crystal; space group; functional; result
tetragonal ordered Mg0.5Zn0.5Po; I-42d; r2SCAN; magnetization M 0.00 Bohr magnetons per atom
tetragonal Cu2S4Ta; I-42m; r2SCAN+rVV10; calculated energy gap 0.00 eV
tetragonal AlCuP4Si2; I-4; r2SCAN+rVV10; atomic volume 18.3 Å³/atom
cubic F6Hg2MoW; Fm-3m; PBE; "highest magnetic moment on any atom 1.69 μ_B; magnetic polarization J 0.00 T; FM stabilisation energy against the most favourable competing order -210 meV per magnetic atom"